Simulation summary

With r2SCAN with HSE06 band edges, we obtain for Ni at the Cd position (Ni_Cd) in Cd₃BeS₄ (cadmium beryllium sulfide) in P4̄3m, no. 215 (at the defect's most favorable μ limit) a defect formation energy with E_F halfway between the VBM and CBM of 0.44 eV. With r2SCAN with HSE06 band edges, we obtain for a vacancy on the Ca sublattice (V_Ca) in CaCN₂ in R3̄m, no. 166 (at the defect's most favorable μ limit) a defect formation energy with E_F halfway between the VBM and CBM of 3.40 eV. With r2SCAN with HSE06 band edges, we obtain for Zn vacancy in YZnPO in R-3m (in the growth that favours it most) a defect formation energy with E_F halfway between the VBM and CBM of 0.21 eV. With r2SCAN+rVV10 with HSE06 band edges, we obtain for an interstitial N atom (Nᵢ) in α-GeTe (at the defect's most favorable μ limit) a defect formation energy with E_F halfway between the VBM and CBM of 2.66 eV.